Computed values

Task: estimate the r²SCAN ΔSCF result for an In atom (neighbours O at 2.11, 2.14, 2.18 and 2.27 Å; H at 1.76 Å; nearest metal Zn at 2.91 Å; 1.76 Å from the defect) at an O vacancy holding two H (charge 0; as two H on metals; the missing O was bonded to 2 In and 2 Zn; nearest metals In at 2.0 Å, Zn at 2.0 Å, Zn at 2.2 Å, In at 2.7 Å and Ga at 3.3 Å) in amorphous InGaZnO₄ quenched at 3 K/ps (remark: not checked against measurements; a learned potential made the glass).
Answer: In 3d chemical shift in binding energy, referenced to the average of all In sites in the defect-free film -0.08 eV

Q: What does LAK ΔSCF on r²SCAN geometries give for an In atom (neighbours O at 2.08, 2.13, 2.14 and 2.16 Å; H at 1.85 Å; nearest metal In at 3.26 Å; 1.85 Å from the defect) at an O vacancy holding one H (charge +1; as H on metal; the missing O was bonded to 4 In; nearest metals In at 1.9 Å, In at 2.3 Å, In at 2.6 Å, In at 2.8 Å and In at 3.3 Å) in amorphous indium gallium oxide with an atomic In:Ga ratio of 3:1 (remark: not checked against measurements; a learned potential made the glass; without the cell's charged background, about 0.2 eV higher per unit of positive charge)?
A: The In 3d chemical shift in binding energy, referenced to the average of all In sites in the defect-free film is 0.39 eV.

Task: estimate the HSE06 ΔSCF on r²SCAN geometries result for an In atom (neighbours O at 2.05, 2.16, 2.23 and 2.23 Å; H at 1.87 Å; nearest metal Zn at 3.13 Å; 1.87 Å from the defect) at an O vacancy with one H 3.6 Å away (charge -1; as H on metal; the missing O was bonded to 3 In and 1 Ga; the metals nearest to the vacant site are Zn at 1.5 Å, Ga at 1.6 Å, In at 2.5 Å, Zn at 2.8 Å and Zn at 3.5 Å) in amorphous In-Ga-Zn-O (In:Ga:Zn = 3:1:2) (remark: not checked against measurements; a learned potential made the glass; it may ionize in a larger cell; metals trap two of the electrons, and in HSE06 such forms are almost never as stable as charge +1; without the cell's charged background, about 0.2 eV higher per unit of positive charge).
Answer: In 3d chemical shift in binding energy, referenced to the average of all In sites in the defect-free film -0.08 eV

Q: What does r²SCAN ΔSCF give for an In atom (neighbours O at 2.18, 2.19, 2.22, 2.23 and 2.37 Å; H at 1.76 Å; nearest metal Ga at 3.11 Å; 1.76 Å from the defect) at interstitial H (charge -1; as H on metal; nearest metals In at 1.8 Å, Ga at 2.9 Å, Ga at 3.0 Å, Ga at 3.2 Å and Ga at 3.3 Å) in amorphous indium gallium oxide with an atomic In:Ga ratio of 1:1 (remark: not checked against measurements; a learned potential made the glass; usually not the lowest form at this charge; without the cell's charged background, about 0.2 eV higher per unit of positive charge)?
A: The In 3d chemical shift in binding energy, referenced to the average of all In sites in the defect-free film is -0.67 eV.

Q: What does HSE06 ΔSCF on r²SCAN geometries give for an In atom (with a share of the trapped electrons; neighbours O at 2.23, 2.31 and 2.32 Å; nearest metal Zn at 3.07 Å; 4.09 Å from the defect) at interstitial H (charge -1; as a hydroxyl; nearest metals Zn at 2.3 Å, In at 2.5 Å, Zn at 2.6 Å, In at 2.8 Å and In at 2.8 Å) in amorphous In-Ga-Zn-O (In:Ga:Zn = 2:1:3) (remark: not checked against measurements; a learned potential made the glass; it may ionize in a larger cell; metals trap two of the electrons, and in HSE06 such forms are almost never as stable as charge +1; without the cell's charged background, about 0.2 eV higher per unit of positive charge)?
A: The In 3d chemical shift in binding energy, referenced to the average of all In sites in the defect-free film is -0.88 eV.

Q: What does r²SCAN ΔSCF give for an In atom (neighbours O at 2.04, 2.14, 2.16, 2.16 and 2.17 Å; nearest metal Zn at 3.18 Å) in amorphous indium zinc oxide with an atomic In:Zn ratio of 2:1 (sample 6, generated by quenching, no defect introduced) (remark: not checked against measurements; a learned potential made the glass)?
A: The In 3d chemical shift in binding energy, referenced to the average of all In sites in the defect-free film is 0.09 eV.

Task: estimate the LAK ΔSCF on r²SCAN geometries result for an In atom (neighbours O at 2.06, 2.19, 2.21 and 2.39 Å; H at 1.77 Å; nearest metal Zn at 3.18 Å; 1.72 Å from the defect) at an O vacancy holding one H (charge +1; as H on metal; the missing O was bonded to 1 In, 1 Ga and 1 Zn; nearest metals In at 1.7 Å, Zn at 2.1 Å, Ga at 2.4 Å, In at 3.2 Å and In at 3.4 Å) in amorphous In-Ga-Zn oxide (In:Ga:Zn = 2:3:1) (remark: not checked against measurements; a learned potential made the glass; includes a lasting rearrangement of the glass; without the cell's charged background, about 0.2 eV higher per unit of positive charge).
Answer: In 3d chemical shift in binding energy, referenced to the average of all In sites in the defect-free film 0.38 eV

Q: What does LAK ΔSCF on r²SCAN geometries give for an In atom (neighbours O at 2.07, 2.12, 2.23, 2.39 and 2.39 Å; H at 1.77 Å; nearest metal In at 3.12 Å; 1.77 Å from the defect) at an O vacancy holding two H (charge 0; as two H on metals; the missing O was bonded to 3 In and 1 Ga; nearest metals In at 2.1 Å, Ga at 2.2 Å, In at 2.4 Å, In at 2.4 Å and Ga at 3.7 Å) in amorphous In-Ga-Zn-O (In:Ga:Zn = 3:2:1) (remark: not checked against measurements; a learned potential made the glass)?
A: The In 3d chemical shift in binding energy, referenced to the average of all In sites in the defect-free film is -0.20 eV.